First-principles data

Formula, Space group, Case, Method, Remark, Ionization energy [eV]
ordered Li2S0.5Se0.5, #166, "(11-20) face, film 8.3 angstroms in thickness", LDA, -, 5.47
CsKH2F4, I422, "(100) surface, 8.9 Å film", PBEsol, "doubtful: the cells may differ in a second way, such as a distortion that only some of them made, so their differences needn't come from the stated change", 7.54
In2GaSb3, I-4m2, "(100) surface, 9.0 Å film", LDA, -, 4.57
Cd2SnO4, -, "(010) film, about 10 Å thick", SCAN, -, 6.16